According to DFT-r2SCAN, the recoil ejection of SiH from the surface of 4H-SiC(0001) (H-covered, one H atop each uppermost Si) (kick 25° from the outward normal at a random open azimuth to the group SiH as a whole, which has 3 Si-C bonds to the surface and whose Si lies 1.49 Å below the highest atom, 0.98 nm² cell at 0 K) has a mean Si-C bond length between it and the substrate before the kick of 1.88 Å, a Si–H distance inside the group before the recoil kick of 1.49 Å and a total Bader charge of the group before recoil of 2.05 e.